crystal & space group & case & method & result \\
\hline
SiTi & I-4m2 & in the SiSn lattice & LDA & N(E) within ~0.2 eV of E_F 0.517 states/eV per atom; mean magnitude of the group velocity on the Fermi surface 3.168 10⁵ m/s \\
HfTi2IrSi4 & Pm & +2.4% biaxial strain in the (001) plane, other dimensions held & SCAN & N(E) within ~0.2 eV of E_F 0.479 states/eV per atom \\